{"compound": "trigonal InGa3S4", "space_group": "P3m1", "method": "r2SCAN+rVV10", "formation energy [eV per atom]": -0.77}
{"compound": "trigonal W4MoCAs4", "space_group": "P3m1", "method": "DFT (PBEsol)", "formation energy [eV per atom]": 0.08}
{"compound": "tetragonal Hf9Co2As4", "space_group": "P4/mbm", "method": "DFT (PBE)", "formation energy [eV per atom]": -0.73}
{"compound": "monoclinic AlTaO4", "space_group": "P2/c", "method": "DFT (PBE)", "formation energy [eV per atom]": -2.93}
{"compound": "rhombohedral In3Ga2Sb5", "space_group": "R3m", "method": "DFT (r2SCAN)", "remark": "doubtful: it includes the strain energy of another functional's geometry", "formation energy [eV per atom]": -0.21}
{"compound": "hexagonal La2Ni8ZnGa", "space_group": "P-6m2", "method": "MACE-MPA-0 (machine-learned potential)", "formation energy [eV per atom]": -0.38}
{"compound": "tetragonal TaNbIr2", "space_group": "P4/mmm", "method": "optB88-vdW", "formation energy [eV per atom]": -0.59}
{"compound": "Li2ZnTiO4", "space_group": "P-6m2", "method": "DFT (r2SCAN)", "remark": "doubtful: it includes the strain energy of another functional's geometry", "formation energy [eV per atom]": -2.42}
{"compound": "alpha-Ta2C", "space_group": "P-3m1", "measured": "formation enthalpy = -208.4 kJ/mol (298.15 K)", "method": "DFT (PBE)", "formation energy [eV per atom]": -0.65}
{"compound": "Ru5Ir", "space_group": "P-6m2", "method": "PET-OMat-S (machine-learned potential)", "formation energy [eV per atom]": -0.02}
{"compound": "cubic NaAgO", "space_group": "F-43m", "method": "DFT (r2SCAN)", "formation energy [eV per atom]": -0.65}
{"compound": "hexagonal CoPd", "space_group": "P63/mmc", "method": "DFT-LDA", "formation energy [eV per atom]": 0.13}